Simulation summary

1. Zn<sub>3</sub>MgSe<sub>4</sub> in P-43m, #215, Ir<sub>Mg</sub>, ordered alloy: HSE distance from the Ir atom to its nearest neighbour, Se (charge -1) 2.44 Å, displacement of the Ir atom from the lattice site (charge -1) 0.33 Å